Computed values

Q: What does DFT-PBEsol give for scandium aluminate (space group R3c, #161)?
A: The lowest optical phonon at the zone centre (negative if imaginary) is 235.9 cm⁻¹.

Q: What does DFT (LDA) give for ordered Zr0.5Ti0.5S2 (space group P-3m1, #164)?
A: The lowest optical phonon at the zone centre (negative if imaginary) is 42.04 cm⁻¹.

Q: What does BLYP give for ordered Mo0.625W0.375 (space group Im-3m, #229)?
A: The computed band gap is 0.00 eV.

Q: What does DFT-PBEsol give for ZrTaTi6Si8 (space group Pmm2) (at 4 GPa)?
A: The volume is 14.3 Å³ per atom.

Q: What does PBE+U give for CsKCr4O9 (space group C2/m, #12)?
A: The largest spin moment on one atom is 2.870 μB.

Q: What does DFT-PBE give for ordered Cd0.5Zn0.5O (space group P3m1, #156)?
A: The volume is 14.4 Å³ per atom.

Task: estimate the DFT-PBEsol result for Co5N8 (space group F-43m, #216).
Answer: magnetic moment 0.09 μB per atom

Task: estimate the DFT (LDA) result for a 2D sheet of germanium selenide (in-plane strain: +1%, biaxial) (remark: without LO-TO splitting).
Answer: highest zone-center phonon 240 cm⁻¹